Computed values

Au on Si's site in diamond cubic Si (Fd-3m) (charge +1) was studied in PBEsol (remark: rough, as its electronic state depends on the k-points; the force constants are rough; sensitive to a small gap between the defect's levels), where its Au–Si stretching force constant for the 4 nearest Si neighbors equals 5.7 eV/Å².